Computed values

According to r²SCAN, the Ti–O complex (Ti_Zr–O_i) in monoclinic ZrO2 (in the q = 0 charge state) (remark: such values missed their lab check, which had only other elements) has an initial-state ΔBE(Zr 3d) vs. defect-free crystal (single atom at r = 2.5 Å from defect center) of 0.21 eV, an initial-state ΔBE(Zr 3d) vs. defect-free crystal (single atom at r = 3.0 Å from defect center) of 0.03 eV and an initial-state ΔBE(Zr 3d) vs. defect-free crystal (single atom at r = 3.2 Å from defect center) of 0.10 eV.